crystal & system & method & remark & energy of the crystal that it was cut from relative to the bulk monoclinic (P21/c) phase [meV per cation] \\
\hline
unsupported 6-cation-layer HfO$_{2}$ (110) slab cleaved from the tetragonal P42/nmc phase & planes indexed in a 3.6 × 3.6 × 5.2 Å lattice, (1×2) surface mesh, bare surfaces, constrained to retain its symmetry & HSE06 on r2SCAN+rVV10 geometries & not checked against measurements & 154.7 \\
unsupported 10-cation-layer Hf$_{0.5}$Zr$_{0.5}$O$_{2}$ (100) slab cleaved from the tetragonal P42/nmc phase & clean slab, Hf and Zr on alternating planes, indexed to a 3.6 × 3.6 × 5.2 Å bulk cell & LDA on r2SCAN+rVV10 geometries & not checked against measurements & 84.5 \\
a free-standing (112) film of 8 cation layers cut from tetragonal (P42/nmc) ZrO2 & indexed on a 3.6 × 3.6 × 5.2 Å cell, with 1 H2O taken up on each face per 37 Å² cell & r2SCAN on r2SCAN+rVV10 geometries & not checked against measurements & 79.8 \\